DFT results

crystal	symmetry	method	net magnetic moment [μB/atom]
TiSi$_{2}$	Pnma, No. 62	DFT-PBE	0.00
CaTiN$_{2}$	R-3m, No. 166	DFT-PBE	0.00
LiNiO$_{2}$	P2$_{1}$/c, No. 14	r²SCAN+U	0.00
Sc$_{2}$CBr$_{2}$	P-3m1, No. 164	r²SCAN+rVV10	0.00
SrMnFe$_{3}$As$_{3}$	P4/nmm, No. 129	DFT-PBE	0.00
monoclinic AgBr4Mn	P2_1/c, No. 14	r²SCAN+U+rVV10	0.00
Li3CuO2	Cmme	r²SCANh	0.00
CePtSi	P63/mmc	DFT-r2SCAN	0.00
SrGeOsO$_{6}$	P312, No. 149	DFT-r2SCAN	0.00
VNi$_{2}$Be	P4/mmm, No. 123	DFT-r2SCAN	0.00
GdNbReB$_{6}$	Pmma, No. 51	DFT-r2SCAN	0.00
GdMgOsB$_{6}$	P2/m, No. 10	DFT-r2SCAN	0.77
trigonal Ca2I6Th	P3m1, No. 156	r²SCAN+rVV10	0.00
Sr$_{2}$LuTaO$_{6}$	P2$_{1}$/c, No. 14	DFT-r2SCAN	0.00
Ca2HgAs2	I4/mmm	DFT-r2SCAN	0.00
NaRhSn	P4/nmm, No. 129	DFT-r2SCAN	0.00